First-principles data

crystal & symmetry & system & method & result \\
\hline
Cu2ZnGeSe3Te & Cm & - & HSE06 & volume per atom 23 A^3/atom \\
BeAl2Te3Se & P1 & +3% uniaxial strain along [100] & HISS & calculated energy gap 2.7 eV \\